Simulation summary

In₄N₂PBi (space group P3m1, trigonal) / PBEsol / lowest Γ-point phonon frequency excluding acoustic modes (imaginary reported as negative) 11.83 cm-1
BeZnSeTe (space group P3m1, trigonal) / PET-OMat-S (machine-learned potential) / shear modulus (VRH average) 31.18 GPa / VRH-averaged elastic modulus E 78.69 GPa / elastic constant C11 99.23 GPa / elastic constant C12 36.57 GPa / elastic constant C13 25.32 GPa / elastic constant C33 123.2 GPa
Cs2TaNbO6 (space group Imm2) / PBEsol (remark: doubtful: it relaxed to a cell whose proportions differ from the given one's by over 8%) / average electron effective mass 1.94 m0
WSnSSe₃ (space group Pmn2₁, orthorhombic) / r²SCAN+rVV10 / density of electronic states g(E) within roughly 0.4 eV on either side of the Fermi level 0.346 states/eV per atom
BiAlTe₃ (space group P2₁/m, monoclinic) / optB86b-vdW / reciprocal of the direction-averaged inverse hole effective mass 0.285 m0
MgIn₂SnN₄ (space group I4̄2m, tetragonal) / PBEsol / lowest Γ-point phonon frequency excluding acoustic modes (imaginary reported as negative) 132.7 cm-1
Li₃SbSe₃S (space group Cm, monoclinic) / PBEsol / transverse elastic wave velocity in the polycrystal 1.641 km/s / θD from elastic constants 190.8 K
CaScS₂ (space group R3̄m, rhombohedral) / PBEsol / θD from elastic constants 513.8 K
WZrSi₂ (space group Imm2, orthorhombic) / HISS / average volume per atom 16 Å³/atom
Cs₂AcLaSe₂S₂ (space group P2/m, monoclinic) / PBEsol / polycrystalline longitudinal elastic wave velocity vl 3.449 km/s / transverse elastic wave velocity in the polycrystal 1.937 km/s / θD from elastic constants 197.1 K
NbNi₅ (space group Cmmm, orthorhombic) / PBEsol / formation enthalpy -0.2 eV atom⁻¹
Sc₃InS₆ (space group R3, rhombohedral) / PBEsol (remark: without LO-TO splitting) / highest phonon wavenumber at q = 0 (without LO–TO splitting) 341 cm-1
Zn4Se3Te (space group R3m) / PET-OMat-S (machine-learned potential) / shear modulus (VRH average) 25.45 GPa / VRH-averaged elastic modulus E 65.48 GPa / elastic constant C11 91.01 GPa / elastic constant C12 33.53 GPa / elastic constant C13 28.19 GPa / elastic constant C33 98.44 GPa
BAl₂N₃ (space group Cc, monoclinic), (100)-plane biaxial strain: +2% / vdW-DF-cx / calculated min. direct gap 3.159 eV
Na₃AgBr₃I (space group Cm, monoclinic) / PBEsol / shear modulus (VRH average) 2.03 GPa / VRH-averaged elastic modulus E 5.86 GPa / highest zone-center phonon frequency of the computed cell 173.3 cm-1 / energy of mixing ΔE_mix (reference states: Ag₄Br₃I and Na₄Br₃I, both in space group I4̄2m) 0.767 meV per atom / Poisson's ratio (Hill) 0.440 / polycrystalline longitudinal elastic wave velocity vl 2.428 km/s
Ti₄Ru (space group R3̄m, rhombohedral) / r2SCAN / formation enthalpy -0.4 eV atom⁻¹
MoPd4 (space group I4/m), +3% biaxial strain in the (001) plane / r2SCAN / cell length a 6.392 angstrom / lattice parameter c 3.700 angstrom / density ρ 11.46 g/cm³ / average nearest-neighbor distance 2.706 angstrom / minimum distance from Pd to its nearest neighbors 2.706 angstrom / longest Pd–X distance (X = first-shell neighbor) 2.946 angstrom
RhTeS₂ (space group C2/m, monoclinic) / N12 / formation enthalpy -0.2 eV atom⁻¹
CaN2Cl2 (space group C2/m), +1.6% biaxial strain in the (001) plane / evGW@r²SCAN / calculated band-gap energy 10.9 eV
CSe2 (space group Cmce), at 4.5 GPa / r²SCAN+D3(BJ) / lowest Γ-point phonon frequency excluding acoustic modes (imaginary reported as negative) 56.55 cm-1
Nb2NiSi2 (space group Immm) / r2SCAN / density of electronic states g(E) within roughly 0.2 eV on either side of the Fermi level 0.263 states/eV per atom
Pb₂ZrNbO₆ (space group R3m, rhombohedral) / HSE06 (remark: doubtful: a missing or small moment may come from starting with too little spin, or none) / calculated band-gap energy 0.0 eV
ordered Rb₀.₅K₀.₅O (space group C2/c, monoclinic), +1.5% [001] uniaxial strain / B1WC / calculated band-gap energy 3.6 eV
Zr₃GeO₈ (space group Pmmm, orthorhombic) / r²SCAN+D3(BJ) / formation enthalpy -3.2 eV atom⁻¹